Hf5GaGe3 (P6_3/mcm, No. 193) by r2SCAN => G-modulus 85 GPa, elastic modulus (E) 211 GPa
W2Tc6ZnSi15 (I4mm) by r2SCAN => G-modulus 136 GPa, elastic modulus (E) 340 GPa
NiO(OH)2 (P2_12_12_1, No. 19) by r²SCAN+U => G-modulus 27 GPa, elastic modulus (E) 70 GPa
ScSiSe (P4/nmm, No. 129) by r²SCAN+rVV10 => G-modulus 56 GPa, elastic modulus (E) 139 GPa
AgInTe2 (I-42d, No. 122) by r2SCAN => G-modulus 14 GPa, elastic modulus (E) 38 GPa
K8HC13O(OH)7 (P-1, No. 2) by r²SCAN+rVV10 => G-modulus 21 GPa, elastic modulus (E) 52 GPa
BaSrF4 (P4/mmm, No. 123) by r2SCAN => G-modulus 30 GPa, elastic modulus (E) 78 GPa
BiZnInOF6 (P2_1/c, No. 14) by r²SCAN+rVV10 => G-modulus 35 GPa, elastic modulus (E) 94 GPa
Sc3SbTe (P4/nmm, No. 129) by r2SCAN => G-modulus 40 GPa, elastic modulus (E) 100 GPa
Li3Ag2AuGa4Al2O12 (C2/m, No. 12) by r2SCAN => G-modulus 67 GPa, elastic modulus (E) 176 GPa
WO3 (R3c, No. 161) by r²SCAN+U => G-modulus 21 GPa, elastic modulus (E) 56 GPa
RhCdSn (F-43m) by r2SCAN => G-modulus 27 GPa, elastic modulus (E) 76 GPa
SrPoO3 (R-3) by r2SCAN => G-modulus 27 GPa, elastic modulus (E) 70 GPa
Rb2GdScO4 (P-31m, No. 162) by r²SCAN+rVV10 => G-modulus 54 GPa, elastic modulus (E) 137 GPa
ScInAl2O6 (R3, No. 146) by r2SCAN => G-modulus 108 GPa, elastic modulus (E) 273 GPa
KVO2(OH)2 (P2_1, No. 4) by r2SCAN => G-modulus 8 GPa, elastic modulus (E) 22 GPa